Calculated properties

orthorhombic Si₂N₂O (010) deposited on rhombohedral RbSmSe₂ (10-14) by r2SCAN+rVV10 with HSE06 band edges (remark: 4f levels left out) -> valence band step from the substrate to the film -0.936 eV, conduction band step from the substrate to the film 3.20 eV
a-SiO₂/(Ba,Ge)O_x/a-HfO₂ (Ba:Ge = 75:25 in the interlayer) by r²SCAN (remark: a learned potential made the glass) -> Δt (thickness added to the stack) 3.01 Å, per-cation energy referenced to the corresponding crystalline oxide -1.24 eV